First-principles data

crystal, space group, case, functional, remark, result
TaFePb₂O₆, "P4/mmm, no. 123", -2.4% (110) biaxial strain, r2SCAN, not the ground state, calculated bandgap 0.00 eV
Al₄Ta₂Zr, "I4/mmm, no. 139", -, AM05, -, V/N 17.2 Å3/atom
Al₃GaSbAs₃, "P3m1, no. 156", -1.2% (0001) biaxial strain, HSE06, -, lattice constant a 4.040 Å; unit-cell edge length c 13.56 Å; volumetric mass density 4.309 g/cm³; average nearest-neighbor distance 2.479 Å; distance from arsenic to the closest atom in its first coordination shell 2.461 Å; longest As bond length in the first coordination shell 2.472 Å
CuRuTi, "Cmcm, no. 63", -, PBEsol, -, DOS near E_F (about ±0.2 eV) 0.584 states/eV per atom
Pt₇ZrCa₂P₃, "I4̄m2, no. 119", -, r2SCAN, -, V/N 17.3 Å3/atom
TiWS₂Se₂, "P3m1, no. 156", -, LDA, -, DOS near E_F (about ±0.2 eV) 0.269 states/eV per atom
SnHgCu₂S₂Se₂, "C2, no. 5", -, HSE06, -, calculated bandgap 0.47 eV
SrN₆, "P2₁/m, no. 11", -, PBEsol, doubtful, directional harmonic mean hole mass ⟨1/m_h*⟩⁻¹ 3.267 m_e
ZnNaCs₂F₆, "Fm3̄m, no. 225", -1% (111) biaxial strain, r2SCAN, -, strain energy per atom 0.840 meV atom⁻¹; mean biaxial stress (tension positive) -0.852 GPa
Bi₃CoMn, "Cmmm, no. 65", -, r2SCAN, -, net magnetization 0.94 μB per atom
GaSe, "Fm3̄m, no. 225", -, r²SCAN+D4, -, DOS near E_F (about ±0.2 eV) 0.400 states/eV per atom; average band velocity magnitude at E_F 9.975 10⁵ m/s
TiSc₂C₂, "C2/m, no. 12", in the unit cell of Sc₂MnC₂, r2SCAN, -, average nearest-neighbor distance 2.016 Å; average Ti-site bond length (3 nearest neighbors) 1.978 Å
TlGdSe₂, "R3̄m, no. 166", -, r2SCAN, -, B_0 42 GPa
Mg3SSe2, Immm, -, SevenNet-l3i5 (machine-learned potential), -, V/N 19.9 Å3/atom
C₂H₂Cl₄, "P2₁/c, no. 14", at 2 GPa, MS1, -, calculated direct band gap 5.806 eV
ScB₆As₇, "R3, no. 146", in the unit cell of AlB₆As₇, GFN1-xTB (tight binding), -, B_0 117 GPa
Na2HPSe4, P1, on the lattice of Cu2HPSe4, HSE06, -, calculated bandgap 2.48 eV
In₅N₃As₂, "C2, no. 5", -, r2SCAN, -, volumetric mass density 6.418 g/cm³; average nearest-neighbor distance 2.272 Å; lattice constant a 11.95 Å; b lattice parameter 5.445 Å; unit-cell edge length c 8.489 Å; cell angle beta (conventional cell) 134.2 degrees
Nb4W2Mo3, P-3m1, -, PBEsol, -, V/N 16.3 Å3/atom
Mg₂ZnS₂Se, "C2, no. 5", -, PBEsol, -, V/N 18.5 Å3/atom
MoKCs₂BrCl₅, "I4mm, no. 107", -, BLYP, -, maximum atom-resolved spin moment 2.475 Bohr magnetons
TaNbC2, Cm, -, PET-OMAD-S (machine-learned potential), -, polycrystalline shear modulus in the Voigt-Reuss-Hill approximation 147.5 GPa; E_Hill 378.5 GPa; Poisson's ratio ν_H in the Hill approximation 0.283; polycrystalline longitudinal elastic wave velocity v_l 6.584 km s⁻¹; polycrystalline transverse sound velocity 3.620 km s⁻¹; Debye temperature from elastic constants 540.4 K
Li₃RbS₂, "C2/m, no. 12", +0.75% (100) biaxial strain, HSE06, -, lattice constant a 15.94 Å; b lattice parameter 4.177 Å; unit-cell edge length c 8.319 Å; volumetric mass density 2.261 g/cm³; average nearest-neighbor distance 2.514 Å; distance from lithium to the closest atom in its first coordination shell 2.280 Å
MoIn₂O₆, "I4̄2m, no. 121", -, r²SCAN0, -, calculated bandgap 4.62 eV
Cu2CrGeSe4, I-42m, +1.5% biaxial strain in the (001) plane, r2SCAN, -, calculated bandgap 0.00 eV
K2SrCd2Te4, C2/m, -, r2SCAN, -, V/N 36.8 Å3/atom
C₂₂H₁₂Se₄, "P1̄, no. 2", -, rev-vdW-DF2, -, conduction-band effective mass 1.99 m_e
Ag₁₂W, "Im3̄, no. 204", -, PBEsol, -, DOS near E_F (about ±0.4 eV) 0.546 states/eV per atom
TiCo2Al5, I4/mmm, -, vdW-DF-C09, -, DOS near E_F (about ±0.2 eV) 0.537 states/eV per atom
AuNi₄Hf, "F4̄3m, no. 216", -, HSE06, without LO-TO splitting, top zone-centre optical mode 372 cm-1
HfSi₃Se₈, "C2/m, no. 12", -, PBEsol, -, V/N 21.2 Å3/atom
TaSi₃C₄, "Amm2, no. 38", at 3 GPa, r2SCAN, -, lattice constant a 3.133 Å; b lattice parameter 6.383 Å; unit-cell edge length c 8.980 Å; volumetric mass density 5.793 g/cm³; average nearest-neighbor distance 1.911 Å; distance from silicon to the closest atom in its first coordination shell 1.882 Å